Computed values

rhombohedral Sb2Te3, nitrogen interstitial defect by r2SCAN+rVV10 -> nitrogen Bader net charge at a total defect charge of -1 -1.46 e, nitrogen Bader net charge at a total defect charge of -3 -1.49 e
amorphous Si3N4 with 4.3 NH2 and 4.3 NH per nm², reaction Ru(tmm)(CO)3 → Ru(tmm)(CO)2* + CO (Ru(tmm)(CO)3 = tricarbonyl(trimethylenemethane)ruthenium) at a full inhibitor layer of methanesulfonic acid (bound by MeSO3H + NH2* → CH3SO3* + NH3; 3.4 per nm²), 1.16 nm² cell, gas at 10 Pa by transition-state theory on HSE06-D3(BJ)//r2SCAN+rVV10 (remark: not checked against measurements; from a constrained structure, not a true saddle; its edge-sharing tetrahedra may be unusually reactive; one patch of a glass that a learned potential made; the final products' energy is unknown; the slab has a lower form; with estimated vibrations) -> log10 of net reaction events per site per second at 150 °C, disregarding competing reactions -39.4, log10 of net reaction events per site per second at 250 °C, disregarding competing reactions -31.9, log10 of net reaction events per site per second at 350 °C, disregarding competing reactions -26.8